1. bixbyite In2O3 (Ia-3), interstitial N, charge +2, spin 1/2, about C1 symmetry, nucleus: N with 2 O at 1.34 Å and 1 In at 2.29 Å, part of the defect and with the most spin: PBEsol on HSE06 geometries isotropic hyperfine parameter A$_{iso}$ of ¹⁴N 24.9 MHz, nitrogen-14 anisotropic hyperfine parameter (A∥ − a)/2 34.7 MHz, ¹⁴N quadrupole coupling constant e²qQ/h 4.73 MHz, net spin within the atom's Voronoi cell 0.579 electrons
2. rutile GeO$_{2}$ (P4$_{2}$/mnm, tetragonal), manganese interstitial defect: DD-RSH-CAM (remark: a lower state may be missing; less sure for a partly filled d or f shell; an unsure finite-size correction; a charge may not be stable; the host's gap may be too wide; this method missed its lab check) E(5+/4+) - E$_{VBM}$ 0.59 eV, E$_{CBM}$ - E(5+/4+) 4.60 eV
3. MIM structure with a monoclinic HfO$_{2}$(010) dielectric and TiN(001) electrodes, N atom (bonded to 5 Ti at 2.04 to 2.08 Å; 2.2 Å from the defect's centre; 4.2 Å into the electrode from the electrode's other outer plane) at a Ti vacancy (4.2 Å into the electrode from the electrode's outer plane) in a stack: PBEsol ΔSCF on r2SCAN geometries (remark: atoms' shifts narrowly missed their lab check; one small model of the interface; the stack has a lower, rebuilt form) N 1s core-electron binding energy (CEBE) from the Fermi level, with one-line calibration to experiment 396.77 eV, N 1s core-level shift (CLS) referenced to the mean binding energy within the electrode in the absence of the defect -0.49 eV, initial-state contribution to the N 1s core-level shift relative to the mean line position inside the electrode without the defect -0.47 eV, N 1s BE shift due to core-hole screening, relative to the mean line inside the electrode with the defect absent -0.02 eV
4. polar Pca2₁ phase of ZrO$_{2}$ with 6.25 cat.% In and compensating vacancies on 1.56% of O sites, ε = -2% (biaxial), (111) film, Zr$_{30}$In$_{2}$O$_{63}$ SQS supercell, uniform P reversal, spacer and polar layers trading places: DFT-LDA (remark: the same calculation in r2SCAN+rVV10 missed its lab check; real films switch at far lower fields) forward-switching intrinsic E$_{c}$, from the steepest gradient of the energy–polarization path 9.9 MV/cm, homogeneous-switching coercive field from the path's steepest slope, backward 7.6 MV/cm
5. amorphous La2Si2O7, one triplet O2 molecule: transition-state theory on PBE0-D3(BJ) on r2SCAN+rVV10 geometries (remark: not checked against measurements; a learned potential made the glass; the search can miss sites where the gas takes an electron or reacts; uncertain by an order of magnitude or more; a real film may be far more permeable; in some cells one of the path's saddles is unconfirmed, so the barrier may be too low, or a lower path may be missing, or the barrier is only a lower bound for its path) median log10 gas permeability over 5 cells (mol·m⁻¹·s⁻¹·Pa⁻¹, dilute limit, 25 °C) -53.4, median log10 gas permeability over 5 cells (mol·m⁻¹·s⁻¹·Pa⁻¹, dilute limit, 200 °C) -39.5, median log10 gas permeability over 5 cells (mol·m⁻¹·s⁻¹·Pa⁻¹, dilute limit, 400 °C) -32.4, median log10 gas permeability over 5 cells (mol·m⁻¹·s⁻¹·Pa⁻¹, dilute limit, 900 °C) -25.2
6. GaSb:Si (F-43m, N_Si = 5.5×10²⁰ cm⁻³, 3.12% of Ga sites), periodic impurity array (q = 0), undoped r2SCAN+rVV10 latt. params., w/o SOC: r2SCAN meta-GGA (remark: the same calculation in HSE06 missed its lab check; the sampled k-points may miss some valleys) E$_{F}$ − E$_{V}$ 0.987 eV, upward shift of the absorption onset energy 0.529 eV, optical m* for n-type carriers 0.174 m_0, bare plasma energy 2.08 eV
7. (0001) surface of β-Si$_{3}$N$_{4}$ terminated by NH$_{2}$ (6.0 nm⁻²) and NH (6.0 nm⁻²), etch step (*N)2(*NH)Hf(NH2) + HF(g) → (*N)2(*NH)HfF + NH3(g) (HF replacing NH2; Hf in place of the reacting Si atom; the site also has a dative bond to *NH), 1.50 nm² surface cell: r2SCAN+rVV10 (remark: this method missed its lab check on barriers; a higher saddle may lie on the way; the saddle covers only a later part of the step; the saddle covers only part of the step; the saddle may be that of another motion) reverse barrier from the adsorbed products 0.19 eV
8. gaseous AlCl(NH2), name: amidochloroaluminium: G0W0@ωB97X-D3(BJ)//ωB97X-D3(BJ) (remark: not checked against measurements) BE of occupied level 7 (levels counted from the highest, degeneracies grouped) 15.5 eV, BE of occupied level 8 (levels counted from the highest, degeneracies grouped) 16.8 eV, BE of occupied level 9 (levels counted from the highest, degeneracies grouped) 24.7 eV, BE of occupied level 10 (levels counted from the highest, degeneracies grouped) 26.5 eV
9. aqueous oxidation of the Si-Si bond of SiH2-SiH2 in the ring SiH2(SiH2)5 (a cluster model of amorphous silicon) by H2O2, 3 extra explicit H2O, [etchant] = 1 M, multistep oxidation pathway: PBE0-D3(BJ)/SMD//B3LYP-D4 (remark: this method missed its lab check; in ωB97M-V/SMD it lies below a neighboring minimum, so is no barrier from that side) free energy of TS1 with respect to the isolated reactants at 25 °C (Si–O formation with 2 H transfers) 97.2 kJ mol⁻¹
10. ethyl mercaptan adsorbed on the clean (100) surface of nickel, molecular adsorption, coverage 1.04 nm⁻²: vdW-DF2 (remark: the same calculation in r2SCAN+rVV10 missed its lab check; at best metastable, as a reacted form is lower in r2SCAN+rVV10) E$_{ad}$ (negative values indicate attraction to the surface) -0.92 eV
11. H_i in a-In-Ga-Mg-O (In:Ga:Mg = 1:1:1), simulation cell of 154 atoms, sample ID 1, Fermi level at the conduction band bottom, energies vs. ½H$_{2}$: DD-PBE0 (remark: a learned potential made the glass; not checked against measurements; includes a lasting rearrangement of the glass) formation energy at the energetically preferred site for a hydroxyl beside a pair of trapped electrons, net charge -1 -1.23 eV
12. TiN/o-Hf$_{0.5}$Zr$_{0.5}$O$_{2}$/TiN stack in short circuit ((001)-oriented Pca2_1 film, Ti-terminated (111) electrodes), 8-cation-plane film, ordered alloy, TiN (rock salt) strained in-plane to the film, abrupt interfaces, single domain, P referenced to cubic fluorite, Nb replacing the metal in the electrode's interfacial plane at the top interface, P pointing toward the top interface: PBEsol on r2SCAN+rVV10 geometries (remark: not checked against measurements; the reference film became distorted at an interface) ΔΦ$_{B}$,n,top relative to the unmodified interface 1.28 eV
13. amorphous GeSe, reaction Ge-Se + HCl → Ge-Cl + H-Se of one molecule with one Ge-Se bond, at one 2.4 Å bond picked as typical, with the attacked Ge bonded to 2 Se and 2 Ge, and the leaving Se to 2 Ge at an angle of 96° to the bond: r2SCAN+rVV10 (remark: this method missed its lab check on reaction energies; a learned potential made the glass; the attacked bond doesn't fully break) change in Gibbs free energy on reaction at 1 bar per gaseous species and 25 °C 1.54 eV, change in Gibbs free energy on reaction at 1 bar per gaseous species and 400 °C 2.08 eV, change in Gibbs free energy on reaction at 1 bar per gaseous species and 900 °C 2.76 eV
14. the reaction MoCp(CO)2(NO)* → Mo(cyclo[CCHCHCHCH])(CO)2(NO)* + H* on Mo(321) precovered with 1.8 (Cp) per nm², 1.67 nm² cell: harmonic transition-state theory on optB88-vdW//rev-vdW-DF2 (remark: the same calculation in rev-vdW-DF2 missed its lab check on clean surfaces' barriers; may be too fast, as any rise to the separated fragments isn't counted) log10 of the reactive uptake coefficient at 300 °C, excluding site blocking by the layer 0.0
15. rutile SnO2 (P42/mnm), S on O's site, net spin 1 μB at charge +5 and 0 μB at charge +4: HSE06 + one-dimensional multiphonon theory (remark: one charge is never the lowest (negative U); the same atoms are lower as another defect; it has rearranged away from the named sites; an unsure charge correction; from an extrapolated curve; such values missed their lab check badly, and real capture can be far faster) electron capture cross section by direct multiphonon emission at 300 K for the defect in charge state +5 1.2e-14 cm², electron capture cross section by direct multiphonon emission at 150 K for the defect in charge state +5 1.2e-14 cm², electron capture cross section by direct multiphonon emission at 450 K for the defect in charge state +5 1.3e-14 cm², direct multiphonon electron capture coefficient at 300 K for the defect in charge state +5 2.9e-07 cm³/s, E$_{a}$ of the electron capture cross section around 300 K, defect initially in charge state +5 0.01 eV
16. tetragonal TiO$_{2}$ (I4$_{1}$/amd, tetragonal), anatase, pulled along [001] with all other stresses relaxed to zero: r2SCAN meta-GGA E$_{strain}$ at tensile strain ε = 15% 80.7 meV per atom